Calculated properties

pseudomorphic Cu/Ag(110) by PBEsol (remark: the same calculation in r2SCAN+rVV10 missed its lab check on wetting; two layers have merged into one denser, buckled layer) => energy per atom to add monolayer 2 from the unstrained bulk metal 0.33 eV, energy per atom to add monolayer 3 from the unstrained bulk metal -0.04 eV
pseudomorphic Mo/Zn(0001) by RPBE (remark: the same calculation in r2SCAN+rVV10 missed its lab check on wetting; a layer relaxed to another structure in this method) => energy per atom to add monolayer 2 from the unstrained bulk metal 0.38 eV, energy per atom to add monolayer 3 from the unstrained bulk metal 0.49 eV
rhenium film strained to the in-plane lattice constant of bare cubic TaN(100) by RPBE (remark: the same calculation in r2SCAN+rVV10 missed its lab check on wetting; depends on the slab's thickness, as the crystal is unstable; includes a change of the substrate itself; a form with a torn or sheared substrate is lower; a soft, vacancy-free slab, unlike the real crystal; the slab's layers can slide, which moves energies by 0.2 eV) => energy per atom to add monolayer 2 from the unstrained bulk metal -0.65 eV
pseudomorphic Rh/Ni(111) by RPBE (remark: the same calculation in r2SCAN+rVV10 missed its lab check on wetting) => energy per atom to add monolayer 2 from the unstrained bulk metal 0.45 eV, energy per atom to add monolayer 3 from the unstrained bulk metal 0.43 eV, energy per atom to bury the first monolayer under the substrate's top layer 0.13 eV
pseudomorphic Au/Zn(0001) by rev-vdW-DF2 (remark: the same calculation in r2SCAN+rVV10 missed its lab check on wetting; a layer relaxed to another structure in this method) => energy per atom to add monolayer 2 from the unstrained bulk metal 0.33 eV, energy per atom to add monolayer 3 from the unstrained bulk metal 0.32 eV
pseudomorphic Fe/Au(110) by rev-vdW-DF2 (remark: the same calculation in r2SCAN+rVV10 missed its lab check on wetting; two layers have merged into one denser, buckled layer; a form with a torn or sheared substrate is lower) => energy per atom to add monolayer 2 from the unstrained bulk metal 0.79 eV
pseudomorphic Fe/Rh(111) by rev-vdW-DF2 (remark: the same calculation in r2SCAN+rVV10 missed its lab check on wetting; a layer relaxed to another structure in this method) => energy per atom to add monolayer 2 from the unstrained bulk metal 0.09 eV, energy per atom to add monolayer 3 from the unstrained bulk metal 0.20 eV
pseudomorphic V/Ir(100) by RPBE (remark: the same calculation in r2SCAN+rVV10 missed its lab check on wetting; a layer relaxed to another structure in this method) => energy per atom to add monolayer 2 from the unstrained bulk metal -0.06 eV, energy per atom to add monolayer 3 from the unstrained bulk metal 0.17 eV